DFT results

GGA-PBEsol predicts that Sr2ZnO2I2 (C2/m) has a static dielectric constant of 12.1.